Crystal	Space group	Method	Volume [Å³ per atom]
ordered InTe0.5Se0.5	R3m, no. 160	PBE+D3(BJ)	32.2
NiRhMnGe	F-43m, no. 216	PET-OMat-S (machine-learned potential)	13.2